Calculated properties

| compound | system | functional | remark | result |
|---|---|---|---|---|
| gaseous Ir(CO)(NO) | name: carbonyl(nitrosyl)iridium | ωB97M-V//ωB97X-D3(BJ) | spin-contaminated | energy change of the anion on relaxation from the neutral geometry -0.30 eV |
| gaseous CoF(CO) | name: carbonylfluorocobalt | ωB97M-V//ωB97X-D3(BJ) | spin-contaminated | energy change of the anion on relaxation from the neutral geometry -0.22 eV |
| gaseous TiCl3(OtBu) | name: (tert-butoxo)trichlorotitanium | ωB97M-V//ωB97X-D3(BJ) | - | energy change of the anion on relaxation from the neutral geometry -0.73 eV |
| gaseous NiO | name: nickel monoxide | ωB97M-V//ωB97X-D3(BJ) | a ground state's spin is unsure | energy change of the anion on relaxation from the neutral geometry -0.02 eV |
| gaseous FeOCl2 | name: dichlorooxoiron | ωB97M-V//ωB97X-D3(BJ) | - | energy change of the anion on relaxation from the neutral geometry -0.52 eV |
| gaseous MnCp(OH) | name: (cyclopentadienyl)(hydroxo)manganese | ωB97M-V//ωB97X-D3(BJ) | - | energy change of the anion on relaxation from the neutral geometry -0.18 eV |
| gaseous MnMe(CO)4 | name: tetracarbonyl(methyl)manganese | ωB97M-V//ωB97X-D3(BJ) | - | energy change of the anion on relaxation from the neutral geometry -0.29 eV |
| gaseous FeF(CO)4 | name: tetracarbonylfluoroiron | ωB97M-V//ωB97X-D3(BJ) | - | energy change of the anion on relaxation from the neutral geometry -0.81 eV |
| gaseous Hf(NCO) | name: (isocyanato)hafnium | ωB97M-V//ωB97X-D3(BJ) | - | energy change of the anion on relaxation from the neutral geometry -0.10 eV |
| gaseous RuCpCl | name: chloro(cyclopentadienyl)ruthenium | ωB97M-V//ωB97X-D3(BJ) | a ground state's spin is unsure | energy change of the anion on relaxation from the neutral geometry -0.27 eV |
| gaseous InCl3(PH3) | name: trichloro(phosphine)indium | ωB97M-V//ωB97X-D3(BJ) | - | change in anion energy upon optimization from the neutral structure to loosely bound fragments -1.55 eV |
| gaseous MoF(OH) | name: fluoro(hydroxo)molybdenum | ωB97M-V//ωB97X-D3(BJ) | a ground state's spin is unsure | energy change of the anion on relaxation from the neutral geometry 0.04 eV |
| gaseous BCl2(OH2) | name: aquadichloroboron | ωB97M-V//ωB97X-D3(BJ) | spin-contaminated | change in anion energy upon optimization from the neutral structure to loosely bound fragments -1.42 eV |
| gaseous TaCl5(SMe2) | name: pentachloro(dimethyl sulfide)tantalum | ωB97M-V//ωB97X-D3(BJ) | - | energy change of the anion on relaxation from the neutral geometry -0.36 eV |
| gaseous Re(NMe2) | name: (dimethylamido)rhenium | ωB97M-V//ωB97X-D3(BJ) | - | energy change of the anion on relaxation from the neutral geometry -0.26 eV |
| gaseous Fe(CO)(NO) | name: carbonyl(nitrosyl)iron | ωB97M-V//ωB97X-D3(BJ) | spin-contaminated | energy change of the anion on relaxation from the neutral geometry -0.27 eV |
| gaseous Co(NMe2)2 | name: bis(dimethylamido)cobalt | ωB97M-V//ωB97X-D3(BJ) | not a one-electron transition, so may not be a spectrum's first strong band | energy change of the anion on relaxation from the neutral geometry -0.04 eV |
| gaseous Hf(MeCp)Me(OMe) | name: methoxo(methyl)(methylcyclopentadienyl)hafnium | ωB97M-V//ωB97X-D3(BJ) | more diffuse functions might bind the anion more | energy change of the anion on relaxation from the neutral geometry -0.01 eV |
| gaseous Zn(OEt) | name: ethoxozinc | ωB97M-V//ωB97X-D3(BJ) | - | energy change of the anion on relaxation from the neutral geometry -0.21 eV |
| gaseous PtS2 | name: platinum disulfide | ωB97M-V//ωB97X-D3(BJ) | spin-contaminated | energy change of the anion on relaxation from the neutral geometry 0.04 eV |
| gaseous CrI2 | name: chromium diiodide | ωB97M-V//ωB97X-D3(BJ) | - | energy change of the anion on relaxation from the neutral geometry -0.34 eV |
| gaseous RhCl2 | name: rhodium dichloride | ωB97M-V//ωB97X-D3(BJ) | - | energy change of the anion on relaxation from the neutral geometry -0.14 eV |
| gaseous Rh(N2) | name: (dinitrogen)rhodium | ωB97M-V//ωB97X-D3(BJ) | spin-contaminated | energy change of the anion on relaxation from the neutral geometry -0.13 eV |
| gaseous NiCl2(thf) | name: dichloro(tetrahydrofuran)nickel | ωB97M-V//ωB97X-D3(BJ) | - | energy change of the anion on relaxation from the neutral geometry -0.25 eV |
| gaseous CCl2BrI | name: bromodichloroiodomethane | ωB97M-V//ωB97X-D3(BJ) | - | energy change of the anion on relaxation from the neutral geometry -1.02 eV |
| gaseous Ru(Me-amd)(CO)2 | name: dicarbonyl(N,N'-dimethylacetamidinato)ruthenium | ωB97M-V//ωB97X-D3(BJ) | - | energy change of the anion on relaxation from the neutral geometry -0.17 eV |
| gaseous Nb(SH) | name: (sulfanyl)niobium | ωB97M-V//ωB97X-D3(BJ) | a ground state's spin is unsure | energy change of the anion on relaxation from the neutral geometry -0.02 eV |
| gaseous OsO2F | name: fluorodioxoosmium | ωB97M-V//ωB97X-D3(BJ) | - | energy change of the anion on relaxation from the neutral geometry -0.27 eV |
| gaseous Nb(O)H2 | name: dihydridooxoniobium | ωB97M-V//ωB97X-D3(BJ) | - | energy change of the anion on relaxation from the neutral geometry -0.50 eV |